Simulation summary

Task: estimate the HSE06 ΔSCF on r²SCAN+rVV10 geometries result for an F atom (in ClF2; bonded to Cl; F-Cl 1.71 Å) of reacted ClF3 (split into ClF2 (on O) and F (on Hf)) on fluorinated m-HfO2(001) with 7.6 bridging F/nm² (surface coverage 0.95 nm⁻²) (remark: not checked against measurements; one of several forms of this termination; the surface is metastable, as it has a lower form; other products may be lower).
Answer: F 1s chemical shift referenced to gas-phase ClF3, mean of 3 F bonded to Cl -2.74 eV

Q: What does r²SCAN ΔSCF on r²SCAN+rVV10 geometries give for an F atom (bonded to Ta; F-Ta 1.87 Å) of intact adsorbed TaF5 on bare (0001)-oriented ruthenium surface (surface coverage 0.99 nm⁻²) (remark: not checked against measurements)?
A: The ΔE_B(F 1s) + Φ(adsorbate-free surface), relative to the average over 5 F bonded to Ta in gaseous TaF5 is -3.72 eV, the initial-state part of the F 1s shift (relative to F bonded to Ta in gaseous TaF5, a mean over 5 such atoms, after adding the adsorbate-free surface's work function) is -1.00 eV and the final-state (screening) part of the F 1s shift (relative to F bonded to Ta in gaseous TaF5, a mean over 5 such atoms, after adding the adsorbate-free surface's work function) is -2.72 eV.

Q: What does PBEsol ΔSCF on r²SCAN+rVV10 geometries give for an F atom (in C5H3F6O2; bonded to C; one of 6 alike) of reacted hexafluoroacetylacetone (enol) (turned into C5H3F6O2 (with H from the slab, on Si)) on H-terminated Si(111) (one H per top-layer Si atom) (surface coverage 0.87 nm⁻²) (remark: not checked against measurements; other products may be lower)?
A: The core-level F 1s binding-energy shift relative to F bonded to C in gaseous Hhfac, a mean over 6 such atoms is -1.70 eV.